Computed values

formula & method & remark & barrier height from the adsorbed reactant to the transition state [eV] \\
\hline
rearrangement of adsorbed Ta(NH$_{2}$)F$_{2}$ to adsorbed Ta(HF)(NH)F on the N-terminated (10$\bar{1}$1) surface of ε-TaN & rev-vdW-DF2 & this method missed its lab check & 2.10 \\
the reaction Si(CH3)2(N(C(CH3)(NCH(CH3)2))(CH(CH3)2))* → Si(CH3)(N(C(CH3)(NCH(CH3)2))(CH(CH3)2))* + CH3* on Cu(111) & optB88-vdW//rev-vdW-DF2 & the same calculation in rev-vdW-DF2 missed its lab check; a lower path, on which other bonds change too, may exist; the barrier may be too low, as DFT didn't follow the whole path & 1.61 \\